First-principles data

Hf2PtCu in P21/m by DFT-r2SCAN => formation enthalpy -0.7 eV per atom
Cs2BeO2 in P21/c by DFT-r2SCAN => formation enthalpy -2.0 eV per atom
LiBa2Zn in R3m, rhombohedral by rev-vdW-DF2 => formation enthalpy -0.1 eV per atom
VS2Br2 in P-1, triclinic by r2SCAN+rVV10 => formation enthalpy -0.8 eV per atom
C-type lanthanum(III) oxide by DFT-r2SCAN => formation enthalpy -3.7 eV per atom; vs expt.: La2O3 (α): formation enthalpy -1793.3 kJ/mol, or -3.7172 eV/atom (298 K)
LuCu6In6 in Immm, orthorhombic by DFT-r2SCAN => formation enthalpy -0.2 eV per atom
BaLu2O4 in Pnma, orthorhombic by PBE0 => formation enthalpy -3.4 eV per atom
monoclinic sulfur(VI) fluoride by r2SCAN+rVV10 => formation enthalpy -2.0 eV per atom
Cu2CdSnSeS3 in Cm, monoclinic by DFT-r2SCAN => formation enthalpy -0.5 eV per atom
YNiGa4 in Cmcm, orthorhombic by DFT-r2SCAN => formation enthalpy -0.6 eV per atom
Sc3AuO in I4/mcm by DFT-r2SCAN => formation enthalpy -1.8 eV per atom
Ta2Mo in I4/mmm by revTPSS => formation enthalpy -0.1 eV per atom
NbVInC in P63mc, hexagonal by DFT-r2SCAN => formation enthalpy -0.5 eV per atom
K2AuGa in R3m by rev-vdW-DF2 => formation enthalpy -0.2 eV per atom
HfRhP in Pnma, orthorhombic by DFT-r2SCAN => formation enthalpy -1.3 eV per atom
VFeSi2 in P21 by DFT-r2SCAN => formation enthalpy -0.3 eV per atom
chalcopyrite-type NaPN2 by DFT-r2SCAN => formation enthalpy -0.8 eV per atom
zinc-blende mercury(II) sulfide by B3LYP => formation enthalpy -0.1 eV per atom; vs expt.: formation enthalpy -54 kJ/mol (β, cubic)
Pd5InAl2 in I4/mmm, tetragonal by DFT-PBEsol => formation enthalpy -0.8 eV per atom
Ba3MnSb2O9 in C2/c, monoclinic by r2SCAN+U => formation enthalpy -2.5 eV per atom
stannite-type CZGeSe by DFT-r2SCAN => formation enthalpy -0.4 eV per atom
K2SnP2 in Ibam by r2SCAN+rVV10 => formation enthalpy -0.5 eV per atom
BiSbSeBr in R-3m, rhombohedral by r2SCAN+rVV10 => formation enthalpy -0.5 eV per atom
Cd2SbAs2I in C2/c, monoclinic by r2SCAN+rVV10 => formation enthalpy -0.3 eV per atom